Calculated properties

TlCeP2Se6 in P21/c was studied in r2SCAN+rVV10, where its μ_Ce equals 1.01 Bohr magnetons.